DFT results

DFT (PBEsol) gives HfNb3O8 in Cmmm a lattice parameter along the a axis of 6.825 angstrom, a b of 6.902 angstrom, a cell length c of 6.046 angstrom, a density of 6.824 g cm⁻³ and an average nearest-neighbor distance of 2.033 angstrom. DFT (PBEsol) gives Ag2CuLaCl6 in Fm-3m (at 2 GPa) a lattice parameter along the a axis of 9.998 angstrom, a density of 4.193 g cm⁻³, an average nearest-neighbor distance of 2.612 angstrom and a mean Ag-site bond distance (CN = 12) of 3.538 angstrom. DFT (PBE) gives Ba2HgB2O6 in R-3m (at 4 GPa) a lattice parameter along the a axis of 5.463 angstrom, a cell length c of 17.67 angstrom, a density of 6.466 g cm⁻³, an average nearest-neighbor distance of 1.729 angstrom, a minimum first-shell distance around O of 1.388 angstrom and a maximum first-shell bond length around oxygen of 1.388 angstrom. r2SCAN meta-GGA predicts that Cd5ZnO6 in P-3m1 (at 10 GPa) has a lattice parameter along the a axis of 3.218 angstrom, a cell length c of 15.91 angstrom, a density of 8.416 g cm⁻³, an average nearest-neighbor distance of 2.270 angstrom, a minimum first-shell distance around Zn of 2.160 angstrom and a maximum first-shell bond length around zinc of 2.160 angstrom.